{"compound": "SnS2-supported ZrSSe layer (S-Zr-Se upward) in AbC BaC registry", "system": "stacking written from the bottom layer up, anion sites capitalized, lattice mismatch fully accommodated by strain", "method": "rev-vdW-DF2 with spin-orbit coupling", "remark": "not checked against measurements", "valence band maximum at the Γ point with respect to the top-surface vacuum level [eV]": -5.860, "layer-projected weight of the valence band maximum (VBM) on layer 1 from the bottom [%]": 0.00, "layer-projected weight of the valence band maximum (VBM) on layer 2 from the bottom [%]": 100, "E_CBM at M w.r.t. the vacuum above the top surface [eV]": -5.506, "CBM weight on layer 1 from the bottom [%]": 98, "CBM weight on layer 2 from the bottom [%]": 2}
{"compound": "bilayer of WSiGeN4 (N-Ge-N-W-N-Si-N from the bottom) on MoSi2N4 in AbBcBbA BaAcAaB stacking", "system": "stacking written from the bottom layer up, anion sites capitalized, lattice mismatch fully accommodated by strain", "method": "optB86b-vdW", "remark": "not checked against measurements", "vacuum-aligned VBM (upper-side vacuum) [eV]": -4.827, "CB edge position vs. top vacuum level [eV]": -3.351}
{"compound": "an α-In2Se3-type monolayer of Ga2SSe2 (S-Ga-Se-Ga-Se from the bottom)", "system": "relaxed from a polar start, fourfold metal below and sixfold above", "method": "LDA", "remark": "not checked against measurements", "vacuum-aligned VBM (upper-side vacuum) [eV]": -6.010, "CB edge position vs. top vacuum level [eV]": -5.354}
{"compound": "monolayer SnSSe on monolayer ZrSe2, Se-Sn-S from the bottom, in AbC BcA stacking", "system": "stacking written from the bottom layer up, anion sites capitalized, lattice mismatch fully accommodated by strain", "method": "HSE06 on r2SCAN+rVV10 geometries", "remark": "not checked against measurements", "valence band maximum at the Γ point with respect to the top-surface vacuum level [eV]": -6.477, "layer-projected weight of the valence band maximum (VBM) on layer 1 from the bottom [%]": 99, "layer-projected weight of the valence band maximum (VBM) on layer 2 from the bottom [%]": 1, "E_CBM at M w.r.t. the vacuum above the top surface [eV]": -5.472, "CBM weight on layer 1 from the bottom [%]": 76, "CBM weight on layer 2 from the bottom [%]": 24}